## Hf2TiRh2NiAl3 (space group Amm2), neutral Rh vacancy, 27-atom cell, from the pure elements
mBEEF results
remark: doubtful: it includes the strain energy of another functional's geometry
defect formation energy: 3.49 eV

## SnAuAs (space group C2, no. 5), (100)-oriented surface, 6.7 Å film
LAK results
remark: doubtful: it includes the strain energy of another functional's geometry
E_surf: 0.49 J/m²

## ordered Cd₀.₅Hg₀.₅Te, (001) surface slab, about 12 Å thick (on the ordered crystal's own axes), with Se for the outermost Te
DFT-PBEsol results
ionization potential (IP): 4.95 eV

## Sn₄Ag₃ (space group C2/m, no. 12), (001)-oriented surface, 5.5 Å film
DFT-r2SCAN results
mean nearest-neighbour distance: 2.824 Å
slab thickness d between the centres of the outermost atoms: 3.751 Å
minimum nearest-neighbour distance: 2.821 Å

## NbCoAl (space group Amm2), neutral Co-on-Nb antisite (next to 5 Al, 7 Co and 4 Nb), 36-atom cell
DFT-HSE06 results
electronic density of states near the Fermi level (within about 0.4 eV): 0.340 states/eV per atom
spin polarization P close to the Fermi level: -4.55 %
total spin moment m_s of the cell: 23.13 μ_B
largest on-site spin moment: 1.987 μ_B

## hafnium mononitride (HfN), (112̄0) surface slab, about 8 Å thick, with Zr for the outermost Hf
DFT-HSE06 results
calculated electronic band gap: 0.00 eV

## PtNi5 (space group P-3m1), (10-10) surface, 6.6 Å film
DFT-HSE06 results
calculated electronic band gap: 0.00 eV

## Sn₂ZrSe₆, point defect P_Se in a sheet, 1 in 24
DFT-r2SCAN results
a-axis lattice constant: 6.697 Å
geometric thickness (center to center of the outermost atoms): 3.554 Å
⟨d_NN⟩ (dopant site, 3-fold coordination): 2.617 Å
change in the in-plane area per atom: 0.608 %

## CoPtNi2Al2 (space group P4mm)
DFT-r2SCAN results
a-axis lattice constant: 2.851 Å
unit-cell parameter c: 8.991 Å

## Al₄In₄N₂As₃P₃ (space group Cm, no. 8)
PET-MAD-S 1.6 (machine-learned potential) results
formation energy from the elements: -0.41 eV/atom

## cobalt pyroborate (Co₂B₂O₅) (space group P1̄, no. 2), point defect Cd_Co (site 2 of 2), 1 in 8
DFT-r2SCAN results
calculated maximum gap around the Fermi energy: 1.395 eV
calculated energy separation between the highest filled and lowest empty states: 1.395 eV

## Ta₂Te₃, point defect Cl_Te (site 2 of 3) in a sheet, 1 in 18
DFT-PBEsol results
ΔE_sub: -1.06 eV